Simulation summary

Compound; Symmetry; System; Functional; Remark; Result
Pb3Bi2S6; R-3m, No. 166; -; DFT (LDA); -; "harmonic mean of the directional hole effective masses 0.305 mₑ; polycrystalline shear modulus in the Voigt-Reuss-Hill approximation 32.29 GPa; E_VRH 80.59 GPa; C11 108.0 GPa; C12 31.09 GPa"
YAgTe2; Pmm2; -; SevenNet-l3i5 (machine-learned potential); -; ΔHf -0.84 eV/atom
NbNi6Si; P-6m2, No. 187; -; DFT-PBEsol; -; "C33 403.5 GPa; C44 57.63 GPa; Poisson's ratio (Hill) 0.341; longitudinal sound velocity vl (polycrystalline) 6.271 km/s; isotropic aggregate VS 3.083 km/s; Debye temperature derived from elastic moduli 461.1 K"
MgC2; P6/mmm, No. 191; cell parameters taken from MgB2; hybrid DFT (HSE06); -; "N(E) within ~0.2 eV of EF 0.343 states/eV per atom; Fermi velocity averaged over the Fermi surface 8.823 10⁵ m/s"
CsVN2; Fd-3m, No. 227; -; DFT-PBEsol; without LO-TO splitting; highest Γ-point phonon frequency 1037 cm⁻¹
Ba2AgP; R3m, No. 160; -; DFT (r2SCAN); -; "a 4.667 Å; c 24.54 Å; density 4.449 g/cm³; average nearest-neighbor distance 3.280 Å"
Na6OTe2; Fm-3m, No. 225; -; DFT (r2SCAN); -; electron effective mass m* 0.21 mₑ
TlAlPAs; P3m1, No. 156; -; MACE-MPA-0 (machine-learned potential); -; bulk modulus K 62 GPa
LuInOSe2; P4/nmm, No. 129; -; DFT (r2SCAN); -; bulk modulus K 81 GPa
GeS2; I-42d; at 6 GPa; DD-r²SCANH; -; theoretical direct band gap 3.532 eV
ordered Mg0.4Zn0.6O; R3m, No. 160; -; DFT-PBEsol; without LO-TO splitting; highest Γ-point phonon frequency 631 cm⁻¹
Y3RuAu2; P4/mmm, No. 123; -; optB88-vdW; -; V/N 21.9 Å³ per atom
ZrAgGa; I4mm, No. 107; -; HISS; -; "N(E) within ~0.2 eV of EF 0.298 states/eV per atom; Fermi velocity averaged over the Fermi surface 6.675 10⁵ m/s"
CsLiMnTe2; I-4m2; -; PBEsol+U; not the ground state; highest spin magnetic moment among all atomic sites 4.579 Bohr magnetons
Ga2Al2TeSe5; Cm, No. 8; -; HSE06+D3(BJ); -; theoretical bandgap energy 1.76 eV
KTaF6; P42/mcm, No. 132; cell parameters taken from AgTaF6; DFT (r2SCAN); -; "average nearest-neighbor distance 1.963 Å; K-site bond length averaged over the 4 nearest neighbours 2.428 Å"